Calculated properties

gaseous HfPh(OMe)3, name: trimethoxo(phenyl)hafnium; B2GP-PLYP-D3(BJ)//ωB97X-D3(BJ) (remark: not checked against measurements); vertical ionization potential: 8.59 eV; adiabatic IE with rearrangement upon ionization: 7.81 eV
SiH2(NHtBu)2 adsorbed on β-Si3N4(0001) with 6.0 OH and 6.0 NH per nm², non-dissociative adsorption, θ = 0.67 nm⁻²; HSE06-D3//r2SCAN+rVV10 (remark: not checked against measurements; the surface is metastable, as it has a lower form); adsorption energy, defined as E(adsorbate/surface) − E(surface) − E(free adsorbate): -0.98 eV
the reaction CH2CHC(O)CHCC* → CHCHC(O)CHCC* + H* on Rh(211); harmonic transition-state theory on r2SCAN+rVV10//rev-vdW-DF2 (remark: the same calculation in rev-vdW-DF2 missed its lab check on barriers; the slab's lower magnetic state isn't used); log10 k_f(200 °C) in s⁻¹: 8.7; log10 k_f(300 °C) in s⁻¹: 9.5; log10 k_f(400 °C) in s⁻¹: 10.0; log10 of the backward rate constant in site⁻¹ s⁻¹ at 300 °C and unit coverages: 8.9
NaIrO3 (space group Cmcm, orthorhombic), r²SCAN meta-GGA geometry, axes labelled b, c, a from longest to shortest; r2SCAN meta-GGA; ρ₀λ product along a (constant mean free path approximation): 8.44 ×10⁻¹⁶ Ω m²; resistivity–mean free path product for transport along b, constant-λ approximation: 896 ×10⁻¹⁶ Ω m²; ρ₀λ product along c (constant mean free path approximation): 14.6 ×10⁻¹⁶ Ω m²; ρλ product (constant mean free path, from the direction-averaged conductivity): 16.0 ×10⁻¹⁶ Ω m²
P substituting for Al at the Σ5 (310)[001] symmetric tilt grain boundary in θ-CuAl2, one solute atom per 0.91 nm²; DFT (PBEsol) (remark: not checked against measurements); E_seg at the most stable segregation site, relative to a substitutional site in bulk CuAl2 (negative if bound): -0.49 eV
TiNI2* dissociation into TiI2* and N* on the N/Ti-terminated TiN(100) surface; RPBE//rev-vdW-DF2 (remark: a much lower path may exist); activation energy (E_a) relative to the adsorbed reactant state: 3.51 eV
a-InGaZnO (In:Ga:Zn = 4:2:3), O atom (bonded to 1 In, 1 Ga and 1 Zn; to 3 In and 1 Zn without the defect; 2.40 Å from the defect) at interstitial H (charge -1; as a hydroxyl; nearest metals In at 2.4 Å, In at 2.5 Å, Ga at 2.9 Å, Ga at 2.9 Å and In at 3.1 Å); r2SCAN meta-GGA (remark: not checked against measurements; a learned potential made the glass; it may ionize in a larger cell; metals trap two of the electrons, and in HSE06 such forms are almost never as stable as charge +1; includes a lasting rearrangement of the glass; without the cell's charged background, about 0.2 eV higher per unit of positive charge; with the core hole its sign may differ); initial-state chemical shift of the O 1s binding energy from its mean in the defect-free film: -0.39 eV; initial-state O 1s core-level binding energy shift relative to the same atom in the defect-free structure: -0.32 eV
a-InGaZnO (In:Ga:Zn = 1:3:6), Ga atom (bonded to 4 O; 3.20 Å from the defect) at interstitial H (charge -1; as a hydroxyl; nearest metals Ga at 2.4 Å, Zn at 2.5 Å, Zn at 2.6 Å, Zn at 2.7 Å and Ga at 2.9 Å); r2SCAN meta-GGA (remark: not checked against measurements; a learned potential made the glass; metals trap two of the electrons, and in HSE06 such forms are almost never as stable as charge +1; includes a lasting rearrangement of the glass; without the cell's charged background, about 0.2 eV higher per unit of positive charge; with the core hole its sign may differ); initial-state chemical shift of the Ga 1s binding energy from its mean in the defect-free film: 0.11 eV; initial-state Ga 1s core-level binding energy shift relative to the same atom in the defect-free structure: 0.22 eV
near-interface Si dangling bond with three N back-bonds at Si3N4 on both polar faces of Al0.25Ga0.75N, 5.1 Å into the amorphous Si3N4 from interface 2, the N face, (000-1), of Al0.25Ga0.75N against Si3N4, total charge +1, reaction: Si-H + H on an anion → bare Si + H2; HSE06 hybrid DFT (remark: one path at one site in one model; the H2 is bound to the site; the reactants have a lower arrangement; not checked against measurements); E_IS relative to isolated DB⁰ + H2(g) + h⁺ at the Al0.25Ga0.75N VBM: -3.43 eV
Ge-substituted ZrO2 (monoclinic, P21/c) with a Ge cation fraction of 6.25%, lattice-matched to the polar phase's (001) plane under -1% biaxial strain, own minimum-energy orientation, cation disorder from a single Zr30Ge2O64 SQS; r2SCAN+rVV10 (remark: not checked against measurements); relative energy (polar Pca2_1 film = 0): -19.1 meV per formula unit
an extra B atom in amorphous Ta36Si14N50, relaxed from the largest voids, mean over sites; r2SCAN meta-GGA (remark: a learned potential made the glass); Q_B(B), relaxed site: 0.72 e; atomic volume of B at its relaxed site from Bader analysis: 6.8 Å³; local magnetic moment of B in the relaxed position: 0.0 μB; nearest-neighbor distance of B in the relaxed structure: 1.45 Å
midpoint configuration between AbC AcB and AbC BaC in antiparallel-stacked bilayer PtS2, in-plane lattice strained +4% along both axes, site letters run upward, cations lowercase and anions uppercase; DFT-LDA (remark: not checked against measurements); stacking energy ΔE_stack relative to the AbC AcB registry: 31.92 meV per unit cell; interlayer separation measured between the facing planes of atoms: 2.671 Å
vanadium on W's site in free-standing monolayer WSe2 (2H) under 2% biaxial compression; r2SCAN+rVV10 (remark: depends on the cell's size; such values missed their lab check); charge-state transition level (0/1+) referenced to the VBM: -0.27 eV; charge-state transition level (0/1+) under the CBM: 2.03 eV; absolute (+1/0) transition level (vacuum level = 0): -5.53 eV
InGaZnO4 with an amorphous structure, O atom (bonded to 2 In, 1 Ga and 1 Zn; to 2 In and 1 Zn without the defect; 3.97 Å from the defect) at interstitial H (charge -1; as H on metal; nearest metals Zn at 1.6 Å, In at 2.0 Å, Zn at 2.5 Å, Zn at 2.5 Å and Ga at 3.0 Å); r2SCAN meta-GGA (remark: such values missed their lab check; a learned potential made the glass; usually not the lowest form at this charge; the sign means little, as η is near 1); ¹⁷O quadrupole coupling constant (C_Q): 1.88 MHz; EFG asymmetry parameter η: 0.98
bare Pt(111), butylphosphonic acid adsorbed, 1.07 nm² cell; rev-vdW-DF2//r2SCAN+rVV10 (remark: this method missed its lab check on desorption; its electronic state is in doubt); molecular adsorption energy (negative if bound): -1.27 eV
one silver atom on an unsupported 1H-phase MoS2 monolayer with one sulfur vacancy on the upper side; HSE06+rVV10 on r2SCAN+rVV10 geometries (remark: the same calculation in r2SCAN+rVV10 missed its lab check); E_bind at the most favourable binding site, free-atom reference, positive when bound: 2.70 eV; energy at the top of the pass-through barrier, relative to the atom far from the sheet: 3.30 eV; ΔE_min (ref. adatom on pristine sheet): -1.98 eV; relative energy of the pass-through transition state (zero: adatom on pristine sheet): 4.02 eV